Calculated properties

## monoclinic hafnium dioxide, Si_Hf defect, lowest formation energy configuration for each q
DFT-r2SCAN results
remark: the supercell may bias an open shell's anisotropy; not checked against measurements
sensitivity of the defect formation energy to biaxial tensile strain in the (001) plane, charge state +1, electron chemical potential at the VBM: 216 meV/%
slope of defect formation energy vs. tensile strain, uniaxial stress along [100], charge +1, Fermi level at the valence band edge: 84 meV/%

## IGZO [P2/m], Co_Ga defect, chemically ordered cations, lowest-energy relaxed structure in each charge state
DFT-HSE06 results
remark: the supercell may bias an open shell's anisotropy; not checked against measurements
sensitivity of the defect formation energy to biaxial tensile strain in the (001) plane, charge state -1, electron chemical potential at the VBM: -96 meV/%
slope of defect formation energy vs. tensile strain, uniaxial stress along [100], charge -1, Fermi level at the valence band edge: -12 meV/%